First-principles data

formula & space group & method & remark & highest-frequency Γ mode without LO–TO splitting [cm-1] \\
\hline
Gd3Si2O6Cl5 & C2/m & DFT (r2SCAN) & has imaginary modes; without LO-TO splitting & 1120 \\
orthorhombic NaFeF$_{3}$ & Pnma, no. 62 & r2SCAN+U & without LO-TO splitting & 494 \\
rhombohedral Ca$_{2}$BiSbO$_{6}$ & R-3, no. 148 & DFT (r2SCAN) & without LO-TO splitting & 677 \\
rhombohedral Rb$_{2}$Sr(SeO$_{4}$)$_{2}$ & R-3m, no. 166 & DFT (r2SCAN) & has imaginary modes; without LO-TO splitting & 906 \\